DFT results

According to optB88-vdW//rev-vdW-DF2, H2 on O-precovered Ru(10-15) (8.9 O/nm²) (1.35 nm² surface supercell) (remark: the same calculation in rev-vdW-DF2 missed its lab check on clean surfaces; it may split as it lands; the search may have missed a lower arrangement of the layer) has an adsorption energy difference from the bare surface (positive if weaker) of 0.37 eV.
At the optB88-vdW//rev-vdW-DF2 level, MoCl4 on Si-precovered Mo(110) (10.7 Si/nm²) (1.12 nm² surface supercell) (remark: the same calculation in rev-vdW-DF2 missed its lab check on clean surfaces; an adsorbed state may be short-lived; it may split as it lands) shows an adsorption energy difference from the bare surface (positive if weaker) of 3.39 eV.